DFT results

Task: estimate the PBEsol on HSE06 geometries result for a Rh_i center in GaN (gallium nitride) (charge 0, spin 1/2, about C1 symmetry, nucleus: Rh with 3 N at 1.92 to 2.29 Å and 5 Ga at 2.21 to 2.62 Å, part of the defect and with the most spin) (remark: transition-metal guests' couplings missed their lab check; the orbital term is left out, and may be large).
Answer: isotropic ¹⁰³Rh hyperfine coupling a 22.4 MHz and anisotropic ¹⁰³Rh hyperfine constant b (A∥ = a + 2b) 17.6 MHz

Q: What does HSE06 give for a Rh_Ga center in InGaZnO4 (IGZO) (P2/m) (Ga and Zn ordered in rows, charge 0, spin 1, about Cs symmetry, nucleus: Rh with 5 O at 2.01 to 2.05 Å, part of the defect and with the most spin) (remark: transition-metal guests' couplings missed their lab check; the orbital term is left out, and may be large)?
A: The isotropic ¹⁰³Rh hyperfine coupling a is 55.8 MHz and the anisotropic ¹⁰³Rh hyperfine constant b (A∥ = a + 2b) is 24.2 MHz.

Task: estimate the HSE06 result for Rh on Hf's site in monoclinic HfO2 (P21/c) (charge -2, spin 1/2, about C1 symmetry, nucleus: Rh with 5 O at 2.02 to 2.20 Å, part of the defect and with the most spin) (remark: transition-metal guests' couplings missed their lab check; the orbital term is left out, and may be large).
Answer: isotropic ¹⁰³Rh hyperfine coupling a 40.3 MHz and anisotropic ¹⁰³Rh hyperfine constant b (A∥ = a + 2b) -24.7 MHz